WC gives Ba2MoO4 in I4/mmm a density of states within about 0.2 eV of the Fermi level of 0.391 states/eV per atom.
PBEsol predicts that trigonal Pb2Sn2CdTe5 (lead tin cadmium telluride) in P3m1 has a transverse speed of sound in a polycrystal of 1.559 km/s and an elastic Debye temperature of 161.8 K.
HISS+SOC predicts that orthorhombic AlF4Ga2InO4 in Amm2 has a mean electron mass of 0.38 electron masses.
r²SCAN gives orthorhombic Fe5Si (iron silicide) in Cmmm a volume of 11.6 Å³ per atom.
PET-OMAD-S+D3(BJ) (machine-learned potential) gives tetragonal Lu2GaAl2N5 (lutetium gallium aluminum nitride) in I-4m2 a shear modulus (Hill average) of 53.76 GPa, a Young's modulus (Hill average) of 145.4 GPa, an elastic constant C11 of 282.9 GPa, an elastic constant C12 of 77.23 GPa, an elastic constant C13 of 140.6 GPa and an elastic constant C33 of 199.3 GPa.
RPA@r2SCAN gives cubic intermetallic MgCuIn in F-43m an energy of formation of -0.06 eV per atom.
LDA gives trigonal InGaAlN3 (indium gallium aluminum nitride) in P3m1 (+2% [0001] uniaxial strain) a calculated smallest direct gap of 0.683 eV.
sX-LDA predicts that trigonal SeTe2Zn3 in P3m1 has a calculated band gap of 1.39 eV.